First-principles data

HSE06+D3 predicts that C6H12Te2 in P-1 (on the lattice of C6H12Se2) has a mean distance to the nearest neighbour of 1.205 Å and a mean distance from the Te site to its first shell of neighbours of 2.055 Å.
GGA-PBEsol predicts that AlGaAs2 in P-4m2 (+5.4% shear strain between [100] and [001]) has a mean distance to the nearest neighbour of 2.430 Å, a shortest distance from As to its first shell of neighbours of 2.426 Å and a longest distance from As to its first shell of neighbours of 2.483 Å.
r²SCAN gives orthorhombic In2Ba2O5 (+2% uniaxial strain along [010], other dimensions held) a mean distance to the nearest neighbour of 2.232 Å, a shortest distance from Ba to its first shell of neighbours of 2.663 Å and a longest distance from Ba to its first shell of neighbours of 2.894 Å.
HSE predicts that ScIn2YN4 in Pmm2 (on the lattice of ScGa2YN4) has a mean distance to the nearest neighbour of 2.044 Å and a mean distance from the In site to its 4 nearest neighbours of 2.074 Å.
HSE gives Mg2SrBa3Si4O14 in Cm (+3% uniaxial strain along [010], other dimensions held) a mean distance to the nearest neighbour of 1.831 Å, a shortest distance from Ba to its first shell of neighbours of 2.664 Å and a longest distance from Ba to its first shell of neighbours of 2.989 Å.
r²SCAN gives ScTa2Ga4 in I4/mmm (on the lattice of ScV2Ga4) a mean distance to the nearest neighbour of 2.577 Å and a mean distance from the Ta site to its 10 nearest neighbours of 2.646 Å.
r²SCAN predicts that Hf3B2 in P4/mbm (on the lattice of Ta3B2) has a mean distance to the nearest neighbour of 2.190 Å and a mean distance from the Hf site to its first shell of neighbours of 2.593 Å.
GGA-PBEsol predicts that SnPt6Cr in P4/mmm (on the lattice of CrRh6Sn) has a mean distance to the nearest neighbour of 2.661 Å and a mean distance from the Pt site to its 12 nearest neighbours of 2.702 Å.
HSE predicts that gamma-TeO2 in P212121 (+6.75% shear strain between [010] and [100]) has a mean distance to the nearest neighbour of 1.862 Å, a shortest distance from Te to its first shell of neighbours of 1.848 Å and a longest distance from Te to its first shell of neighbours of 2.151 Å.
r²SCAN gives Zn4Sc3Si4 in Immm (-3.6% uniaxial strain along [010], other dimensions held) a mean distance to the nearest neighbour of 2.502 Å, a shortest distance from Zn to its first shell of neighbours of 2.371 Å and a longest distance from Zn to its first shell of neighbours of 2.824 Å.
r²SCAN predicts that Pd2Pt2Ba2As3 in I-4m2 (on the lattice of Ba2Pt2Pd2P3) has a mean distance to the nearest neighbour of 2.627 Å and a mean distance from the As site to its first shell of neighbours of 2.538 Å.
HSE predicts that CdAg2SiS2Se2 in C2 (+1.6% uniaxial strain along [010], other dimensions held) has a mean distance to the nearest neighbour of 2.344 Å, a shortest distance from Cd to its first shell of neighbours of 2.610 Å and a longest distance from Cd to its first shell of neighbours of 2.691 Å.
r²SCAN gives WNiSe4 in P2/c (+1.5% uniaxial strain along [100], other dimensions held) a mean distance to the nearest neighbour of 2.433 Å, a shortest distance from Ni to its first shell of neighbours of 2.414 Å and a longest distance from Ni to its first shell of neighbours of 2.456 Å.
r²SCAN gives Sn2Al4NiY in R-3m (on the lattice of YNiAl4Ge2) a mean distance to the nearest neighbour of 2.472 Å and a mean distance from the Sn site to its 7 nearest neighbours of 2.772 Å.
HSE gives In2YKCl6 in R3 (+1.5% shear strain between [1-100] and [0001]) a mean distance to the nearest neighbour of 2.791 Å, a shortest distance from Cl to its first shell of neighbours of 2.624 Å and a longest distance from Cl to its first shell of neighbours of 2.669 Å.
r²SCAN+D3(BJ) predicts that W2MoS2Se2Te2 in P3m1 (+3% biaxial strain in the (0001) plane, other dimensions held) has a mean distance to the nearest neighbour of 2.576 Å, a shortest distance from W to its first shell of neighbours of 2.470 Å and a longest distance from W to its first shell of neighbours of 2.558 Å.
GGA-PBEsol predicts that ZrFeOs2B2 in Cmmm (spins up-up-down) has a mean distance to the nearest neighbour of 2.243 Å.
r²SCAN+D3(BJ) gives BiAsOS2 in P4/nmm (on the lattice of BiSbOS2) a mean distance to the nearest neighbour of 2.368 Å and a mean distance from the As site to its first shell of neighbours of 2.201 Å.
GGA-PBEsol predicts that NpSi2 in C2/c (+4.5% biaxial strain in the (001) plane, other dimensions held) has a mean distance to the nearest neighbour of 2.578 Å, a shortest distance from Np to its first shell of neighbours of 3.081 Å and a longest distance from Np to its first shell of neighbours of 3.110 Å.
GGA-PBEsol gives Pb2FeSeTe2 in C2/m (remark: doubtful: the cells may differ in a second way, such as a distortion that only some of them made, so their differences needn't come from the stated change) a mean distance to the nearest neighbour of 2.720 Å, a lattice constant a of 7.512 Å, a lattice constant b of 12.71 Å, a lattice constant c of 7.630 Å, a β of the conventional cell of 113.7 ° and a mean distance from the Pb site to its 6 nearest neighbours of 3.153 Å.
r²SCAN+D3(BJ) gives Hf2ZrTiSe8 in P2 (+1.6% biaxial strain in the (100) plane, other dimensions held) a mean distance to the nearest neighbour of 2.627 Å, a shortest distance from Ti to its first shell of neighbours of 2.594 Å and a longest distance from Ti to its first shell of neighbours of 2.599 Å.
r²SCAN predicts that CdS in P3m1 (on the lattice of HgS) has a mean distance to the nearest neighbour of 2.567 Å and a mean distance from the Cd site to its 4 nearest neighbours of 2.567 Å.
r²SCAN gives Mo3W in P2/m (+1.5% uniaxial strain along [001], other dimensions held) a mean distance to the nearest neighbour of 2.742 Å, a shortest distance from Mo to its first shell of neighbours of 2.742 Å and a longest distance from Mo to its first shell of neighbours of 2.773 Å.
r²SCAN gives CuS in P21/c (on the lattice of AuS) a mean distance to the nearest neighbour of 2.211 Å and a mean distance from the Cu site to its first shell of neighbours of 2.303 Å.